Simulation summary

Task: estimate the LDA result for LiF.
Answer: theoretical band gap 9.6 eV
Experimentally, it has a band gap of 14.4 eV.

Task: estimate the SevenNet-0 (machine-learned potential) result for trigonal Hf2CO (P-3m1).
Answer: compression modulus 184 GPa